Simulation summary

Ag1 Cu1 In2 Se2 Te2 in #1 (+1.5% shear strain between [010] and [100]) was studied in r²SCAN, where its calculated lowest direct band-gap energy E_dir equals 0.277 eV.
Within r2SCAN+rVV10, lead tin telluride (Pb₄SnTe₅) in #139 (remark: doubtful: it includes the strain energy of another functional's geometry) is found to have an E_f of -0.46 eV/atom.